First-principles data

## orthorhombic SmInS3 in Pnma, no. 62
HSE06+D3 results
remark: 4f levels left out
theoretical minimum direct band gap: 1.85 eV

## MgAl4Ti5N10 in P3m1
DFT (PBEsol) results
ω_log: 31.2 meV
λL (clean limit): 83 nm
superconducting coherence length in the clean limit: 20 nm
spread of SC gap Δ(k) over the FS: 34 %
twice the first moment of the Eliashberg function α²F(ω): 1320 meV²